r2SCAN run on Mg-Au-Al compound MgAu₂Al (P6₃/mmc), uniaxial [0001] strain of -3% (remark: doubtful: the k-mesh, or the interpolation on it, may be too coarse) finished: density of states within about 0.2 eV of the Fermi level = 0.207 states/eV per atom
revPBE run on Fe-Co compound Fe₃Co (Pm3̄m), lattice fixed to that of Fe₃Pt finished: density of states within about 0.2 eV of the Fermi level = 1.323 states/eV per atom, spin polarisation near the Fermi level = -77.41 %, largest spin moment on one atom = 2.802 μB
PBEsol run on indium gallium aluminum selenide InGa₂AlSe₆ (R3), uniaxial [0001] strain of -3% (remark: doubtful: the k-mesh, or the interpolation on it, may be too coarse) finished: density of states within about 0.2 eV of the Fermi level = 0.013 states/eV per atom
PBEsol run on tin vanadium selenide Sn₂VSe₆, free-standing 2D crystal, biaxial strain ε∥ = +3% finished: density of states within about 0.2 eV of the Fermi level = 0.522 states/eV per atom, spin polarisation near the Fermi level = 52.78 %, largest spin moment on one atom = 0.911 μB
RPBE run on MnSbO₃ (R3m) finished: density of states within about 0.2 eV of the Fermi level = 0.140 states/eV per atom, spin polarisation near the Fermi level = 100 %, largest spin moment on one atom = 3.705 μB
LDA run on 1T-niobium diselenide (P3̄m1) finished: density of states within about 0.2 eV of the Fermi level = 0.553 states/eV per atom, mean Fermi velocity = 5.099 10⁵ m/s
PBE run on MoSiC₂ (R3m), +2.4% (101̄0) biaxial strain finished: density of states within about 0.2 eV of the Fermi level = 0.422 states/eV per atom, mean Fermi velocity = 2.885 10⁵ m/s, energy relative to the unstrained cell = 16.63 meV/atom, mean in-plane stress, positive in tension = 9.307 GPa
LDA run on HfZr₄CN₄ (R3̄m), +3% (112̄0) biaxial strain finished: density of states within about 0.2 eV of the Fermi level = 0.303 states/eV per atom, energy relative to the unstrained cell = 33.75 meV/atom, mean in-plane stress, positive in tension = 15.06 GPa
PBE+D3(BJ) run on AlPNAs (P6̄m2) finished: density of states within about 0.2 eV of the Fermi level = 0.647 states/eV per atom, mean Fermi velocity = 3.959 10⁵ m/s
PBE run on hafnium titanium silicide HfTiSi₄ (Amm2), uniaxially strained by +2% along [001], zero transverse strain finished: density of states within about 0.2 eV of the Fermi level = 0.224 states/eV per atom
LDA run on Pt2IrNiSi4 (Pm) finished: density of states within about 0.2 eV of the Fermi level = 0.254 states/eV per atom
TPSS run on CdSnSe2 (P4mm) finished: density of states within about 0.2 eV of the Fermi level = 0.186 states/eV per atom, mean Fermi velocity = 4.394 10⁵ m/s
PBEsol run on Mg6PdSb (Amm2) finished: density of states within about 0.2 eV of the Fermi level = 0.417 states/eV per atom
PBEsol run on hafnium tungsten titanium silicide HfW₂TiSi₄ (Pm), -1% (001) biaxial strain finished: density of states within about 0.2 eV of the Fermi level = 0.380 states/eV per atom, energy relative to the unstrained cell = 3.396 meV/atom, mean in-plane stress, positive in tension = -3.397 GPa
r²SCAN+rVV10 run on PbGeCSe (P3m1) finished: density of states within about 0.2 eV of the Fermi level = 0.335 states/eV per atom, mean Fermi velocity = 8.267 10⁵ m/s
r2SCAN run on tantalum niobium phosphide TaNb₃P₄ (Pmm2) (remark: doubtful: the k-mesh, or the interpolation on it, may be too coarse) finished: density of states within about 0.2 eV of the Fermi level = 0.103 states/eV per atom
vdW-DF run on barium nickel tin telluride BaNiSnTe₄ (I4̄), +1.5% (001) biaxial strain finished: density of states within about 0.2 eV of the Fermi level = 0.428 states/eV per atom
LDA run on Y2MnFeO6 (Fm-3m), on the lattice of La2MnFeO6 finished: density of states within about 0.2 eV of the Fermi level = 0.266 states/eV per atom, spin polarisation near the Fermi level = -98.04 %, largest spin moment on one atom = 3.529 μB
PBEsol run on CrCS (Pmn21), +0.8% biaxial strain in the (001) plane finished: density of states within about 0.2 eV of the Fermi level = 0.651 states/eV per atom, energy relative to the unstrained cell = 1.201 meV/atom, mean in-plane stress, positive in tension = 2.075 GPa
PBE run on Ta-Al compound Ta₃Al₅ (Pmmm) finished: density of states within about 0.2 eV of the Fermi level = 0.500 states/eV per atom
PBE run on CaTaTe3 (P63/mmc) finished: density of states within about 0.2 eV of the Fermi level = 0.488 states/eV per atom
PBE run on yttrium silver silicide YAgSi (P6̄2m) (remark: doubtful) finished: density of states within about 0.2 eV of the Fermi level = 0.157 states/eV per atom
revPBE run on CoAu2Cu (C2/m), at 3 GPa finished: density of states within about 0.2 eV of the Fermi level = 0.928 states/eV per atom, spin polarisation near the Fermi level = -70.41 %, largest spin moment on one atom = 1.734 μB
PBE run on Co-Ag-Al compound Co₂AgAl₂ (I4/mmm) (remark: doubtful) finished: density of states within about 0.2 eV of the Fermi level = 0.751 states/eV per atom
vdW-DF2 run on SnPI (P3m1) finished: density of states within about 0.2 eV of the Fermi level = 0.245 states/eV per atom, mean Fermi velocity = 2.898 10⁵ m/s
SCAN run on cobalt disilicide (CoSi₂) (P3̄m1), lattice fixed to that of CoGe₂ finished: density of states within about 0.2 eV of the Fermi level = 0.568 states/eV per atom, spin polarisation near the Fermi level = -50.18 %, largest spin moment on one atom = 0.974 μB
AM05 run on calcium ruthenium trioxide (CaRuO₃) (I4/mcm), lattice fixed to that of SrRuO₃ finished: density of states within about 0.2 eV of the Fermi level = 0.790 states/eV per atom, spin polarisation near the Fermi level = -19.49 %, largest spin moment on one atom = 0.801 μB
optB88-vdW run on Zr-W-Ga compound ZrWGa₆ (C2/m), +2% (010) biaxial strain finished: density of states within about 0.2 eV of the Fermi level = 0.343 states/eV per atom
PBEsol run on Ti₂SiPb (P6̄m2) finished: density of states within about 0.2 eV of the Fermi level = 0.625 states/eV per atom
rev-vdW-DF2 run on ZnGeS2 (P4mm), on the lattice of ZnSnS2 (remark: doubtful) finished: density of states within about 0.2 eV of the Fermi level = 0.159 states/eV per atom
r²SCAN+rVV10 run on tantalum platinum selenide TaPtSe₄ (P2/m) finished: density of states within about 0.2 eV of the Fermi level = 0.538 states/eV per atom
PBEsol run on monoclinic barium bismuthate (C2/m), (010) plane strained biaxially by +2.4%, remaining dimensions unchanged finished: density of states within about 0.2 eV of the Fermi level = 0.037 states/eV per atom, energy relative to the unstrained cell = 14.43 meV/atom, mean in-plane stress, positive in tension = 5.885 GPa